[hybrid DFT (HSE06)] theta-Al2O3 [C2/m, monoclinic], complex formed by the H interstitial and a Mg dopant on an Al site, charge -1, spin 1/2, on the Al site with 6 O at a mean 1.93 Å, about C1 symmetry, nucleus: O with 3 Al at 1.76 to 1.82 Å, 2.52 Å from the atom with the most spin (remark: this charge is never the stable one): ¹⁷O Fermi contact term = -39.0 MHz, anisotropic part b of the ¹⁷O hyperfine interaction (A∥ = a_iso + 2b) = -6.82 MHz, eQV_zz/h at the ¹⁷O nucleus = 3.52 MHz, nuclear quadrupole coupling asymmetry η = 0.30, atomic spin population (Voronoi partitioning) = 0.042 electrons, s-projected spin magnetization within the atom's PAW sphere = 0.004 electrons
[RPBE] near-interface O vacancy in the Al-doped HfO2/SiO2/Si(001) gate stack, 0.8 Å into the amorphous SiO2 from interface 2, the first interface of SiO2 with HfO2, total charge 0, reaction: Si-Si + HF → Si-F + H-Si (remark: one path at one site in one model; may include a change elsewhere in the stack; not checked against measurements): energy change from the isolated neutral site and gaseous HF to the initial state = 0.36 eV, E_TS − E(site⁰) − E(HF, gas) = 1.22 eV, final-state energy relative to the isolated neutral site and gas-phase HF = -0.67 eV
[r2SCAN on r2SCAN+rVV10 geometries] (111)-oriented TiN with one NH on every N site of the next growth layer, surface N atom (bonded to 3 Ti, and to B of the adsorbate; 0.1 Å above the adsorbate-free surface's top heavy atom) beside the adsorbed product of the step N-H* + BCl3 → N-BCl2* + HCl, 1.08 nm⁻² coverage (remark: an idealized termination; the product may have lower forms): atoms-in-molecules (AIM) charge on N in the ground state = -1.91 e, atoms-in-molecules (AIM) charge on N with the core vacancy present and its charge counted = -1.56 e
[HSE06 ΔSCF on r2SCAN+rVV10 geometries] clean β-Si3N4(10-10) surface, surface N atom (bonded to N and 2 Si; 0.1 Å below the adsorbate-free surface's top heavy atom; one of 2 alike) beside intact adsorbed O3, 0.76 nm⁻² coverage (remark: its lab check passed, but had no case like this; a bond of the surface opens; less sure, as electrons probably drifted into a level that the hole pulls down): E_B(N 1s) (adsorbate-free surface E_vac = 0, calibrated to one experimental line) = 404.27 eV, binding energy offset of the nitrogen 1s photoemission peak from the substrate's own peak = 0.68 eV
[ωB97X-D3(BJ)] the gas-phase protolysis BCl3 + CH3CH2OH → BCl2OCH2CH3 + HCl: reaction entropy change ΔS at 298 K and a pressure of 1 bar = -12.0 J/(mol K), ΔZPE of reaction = -6.5 kJ mol⁻¹
[LAK with a full core hole on r2SCAN geometries] amorphous In-Ga oxide (In:Ga = 1:2), O atom (neighbours Ga at 1.88 Å (which has 5 O), In at 2.06 Å (6 O), In at 2.17 Å (6 O); 3.12 Å from the defect) at an O vacancy (charge 0; the missing O was bonded to 3 Ga; nearest metals Ga at 1.5 Å, Ga at 1.5 Å, Ga at 2.4 Å, Ga at 3.0 Å and Ga at 3.0 Å), 1 eV broadening, energy scale calibrated to ZnO's measured peak (remark: such values missed their lab check; a learned potential made the glass): oxygen K-edge absorption peak energy (5th of 5 peaks) = 546.1 eV
[DFT (r2SCAN)] Σ19 (331)[1-10] symmetric tilt grain boundary in fcc Ir, mode I loading normal to the GB, 0 K, lateral lattice clamped, bicrystal with 28 sites, narrowest span 2.7 Å, interboundary distance 13 Å, 450 eV cutoff: average of the two in-plane normal stresses at the normal-stress maximum, tension positive = 23.3 GPa, in-plane shear stress on the boundary at peak normal stress = 0.0 GPa
[HSE06//r2SCAN+rVV10] a single Na adatom on monolayer MoSe2 (remark: the same calculation in r2SCAN+rVV10 missed its lab check on barriers): lowest hopping diffusion barrier = 0.118 eV
[hybrid DFT (HSE06)] a Si dangling bond (backed by two N and one O) with added H near the interface of Si2N2O on Si(001), 3.4 Å into the amorphous Si2N2O from interface 2 (remark: one site in one model; a lower structure may be missing; a form with H as a separate proton is probably lower; not checked against measurements): binding energy of H relative to an interstitial H 4.5 Å into the amorphous Si2N2O, E_F at the valence-band maximum of Si (positive = bound) = -1.76 eV
[hybrid DFT (HSE06)] Cl_O in amorphous Ga-Zn oxide (Ga:Zn = 1:2), oxygen site, original nearest neighbors: Ga 1.85 Å, Zn 2.01 Å, Zn 2.01 Å, Zn 2.10 Å (remark: a learned potential made the glass; not checked against measurements; one site in one model; one of its charges may have a lower form; may include the glass's own relaxation; the ion has left its site, so it's more like an interstitial near a neutral vacancy; includes a lasting rearrangement of the glass): (-/+) CTL below the CBM = -0.07 eV
[rev-vdW-DF2] clean θ-TaN(0001) (Ta-terminated), ordered monolayer of the amine C10H6F17N (R-NH2 → RNH2*, R = 1H,1H,2H,2H-perfluorodecyl), grafting density 3.36 molecules/nm², 1 per simulation cell (remark: not checked against measurements; the uncoated surface has a lower, rebuilt form): average reaction energy per adsorbate (uncoated surface and gas as reference, negative = favourable) = -1.93 eV, energy change per unit area on reaction of the gas with the uncoated surface (negative if energy is released) = -6.5 eV/nm²
[r2SCAN with semicore states] amorphous In-Ga-Zn-O (In:Ga:Zn = 4:1:1), In atom (bonded to 6 O at 2.08 to 2.39 Å), melt-quench model no. 5, without defects (remark: such values missed their lab check, which had only other elements; a learned potential made the glass): ¹¹⁵In quadrupolar coupling constant C_Q = 206 MHz
[HSE06 on r2SCAN geometries] amorphous indium gallium oxide with an atomic In:Ga ratio of 1:5, Ga atom (bonded to 4 O; to 5 O without the defect; 3.72 Å from the defect) at an O vacancy with one H 3.0 Å away (charge -1; as H on metal; the missing O was bonded to 3 Ga; the metals nearest to the vacant site are Ga at 1.4 Å, Ga at 1.7 Å, Ga at 2.2 Å, Ga at 3.5 Å and Ga at 3.5 Å) (remark: such values missed their lab check; a learned potential made the glass; metals trap two of the electrons, and in HSE06 such forms are almost never as stable as charge +1; includes a lasting rearrangement of the glass): ⁷¹Ga NMR quadrupolar coupling parameter C_Q = 27.2 MHz
[HSE06 ΔSCF on r2SCAN+rVV10 geometries] amorphous InGaZnO4 bearing 6.9 OH groups per square nanometer, surface Zn atom (bonded to 4 O; 2.6 Å below the adsorbate-free surface's top heavy atom) beside intact adsorbed HF, 0.86 nm⁻² coverage (remark: its lab check passed, but had no case like this; one small patch, and a learned potential made the glass; the surface is metastable, as it has a lower form; at best metastable, as a reacted form is lower; a bond of the surface opens): binding energy offset of the zinc 2p3/2 photoemission peak from the substrate's own peak = 0.18 eV
[B3LYP-D4/C-PCM] third transition state in the aqueous cleavage of the Si-Si bond of Si(OH)3-Si(SiH3)(GeH3)2 (a cluster model of SiGe) by water, 3 further explicit waters, in pure water, associative path; at this point: H transfer: silicon–silicon separation along the bond to the leaving group = 4.575 angstrom, modulus of the imaginary frequency ω_i = 832 cm^-1
[DFT (r2SCAN)] CoSi2 [Fm-3m, cubic], C1 fluorite lattice, fully relaxed shear along [11-2] on the (111) plane (remark: past the first instability in r2SCAN): strain perpendicular to the slip plane at a shear strain of 21% = -1.8 %, strain perpendicular to the slip plane at a shear strain of 24.5% = -2.7 %, strain perpendicular to the slip plane at a shear strain of 28% = -3.1 %, strain perpendicular to the slip plane at a shear strain of 31.5% = -2.8 %, strain perpendicular to the slip plane at a shear strain of 33.2% = -2.3 %, strain perpendicular to the slip plane at a shear strain of 35% = -1.6 %
[r2SCAN on r2SCAN+rVV10 geometries] bare monoclinic ZrO2(-111), C atom (bonded to 3 H and C; one of 4 alike) of intact adsorbed Si(OEt)4, coverage 0.75 per nm²: atoms-in-molecules (AIM) charge on C in the ground state = 0.05 e, atoms-in-molecules (AIM) charge on C with the core vacancy present and its charge counted = -1.08 e, Bader electrons gained by the adsorbate upon core-hole creation (overestimates the charge transfer) = 0.11, full span of initial-state C 1s XPS shifts within the set of like atoms (highest − lowest) = 0.14 eV
[RPBE on r2SCAN+rVV10 geometries] a shorted capacitor of wurtzite Al0.67Sc0.33N (0001) between Pt(111) electrodes, 8 cation planes thick, ordered alloy with zigzag chains of the rarer cation, fcc Pt strained to fit the film, abrupt single-domain model, with Sc in place of all the outermost cations at its top interface, polarized toward the top interface (remark: the same calculation in HSE06 missed its lab check): E_C − E_F at the interface that the polarisation points away from = 1.74 eV, electron Schottky barrier height with polarization pointing toward the interface = 2.76 eV, hole injection barrier at the electrode from which the polarization points away = 1.32 eV, hole barrier Φ_h at the interface with positive bound polarization charge = 0.30 eV
[DFT (r2SCAN)] V_O near the a-SiO2/β-Ga2O3(-201) interface, site in the amorphous SiO2 film, 3.0 Å off interface 1, CN = 2 (Si) (remark: one site in one model; not converged with the cell's size; the same calculation in HSE06 missed its lab check): (+2/0) charge transition level above the VBM of β-Ga2O3 = 2.05 eV
[RPBE on r2SCAN geometries] PtAl2 [Fm-3m, cubic], Mo dissolved, chemical potentials bounded by the elemental phases or spontaneous vacancy formation, competing compounds not considered (remark: the same calculation in r2SCAN missed its lab check): equilibrium E_a for Al-vacancy-assisted diffusion from the ground-state site, Pt-rich = 2.10 eV, activation energy for Al-vacancy-mediated diffusion at equilibrium under Al-rich conditions, referenced to the most stable site = 4.07 eV
[ωB97M-V//r2SCAN+rVV10] α-AlF3(01-12) (CN = 5 site), reaction Al* + 3 F* + Htfac(g) → Al vacancy + AlF2(tfac)(g) + HF(g) (tfac = trifluoroacetylacetonate) at a top Al atom (originally bonded to 5 F), 1.92 nm^2 surface supercell (remark: r2SCAN+rVV10 missed its lab check on which materials etch): total reaction energy per atom removed = 4.41 eV
[r2SCAN+rVV10] W(CO)6 adsorbate on bixbyite Y2O3(111) bearing 3.1 bridging F per nm² from fluorination, intact molecule, surface coverage 0.52 nm^-2: surface deformation energy = 1.28 eV, adsorbate strain energy (distortion/interaction analysis) = 1.94 eV, interaction energy between the distorted adsorbate and distorted surface = -4.52 eV, ΔE_c,nl on adsorption (nonlocal dispersion term) = -0.59 eV
[CCSD(T)//ωB97X-D3(BJ)] gaseous Y(NCO)3, name: tris(isocyanato)yttrium (remark: not checked against measurements): first vertical ionization energy = 10.79 eV, adiabatic ionization energy = 10.24 eV, vertical electron affinity (VEA) = 1.51 eV, EA_ad = 1.74 eV, negative-ion vertical detachment energy = 2.01 eV
[a mean-field microkinetic model on optB88-vdW//rev-vdW-DF2 (worse than guessing on published processes)] thermal atomic layer deposition of NiSi on NiSi(010) (Ni/Si-terminated, axes b < a < c), doses Ni(PF3)4, Si2Cl6, H2 in sequence, doses: 10 Pa for 2 s then 100 Pa for 10 s then 100 Pa for 10 s, with 5 s purges (remark: this model missed its lab check; no growth of NiSi; that may be false, as this functional puts deposition too far uphill): net GPC (Ni, 400 °C) = 0.00 atoms/nm², net GPC (Si, 400 °C) = 0.00 atoms/nm²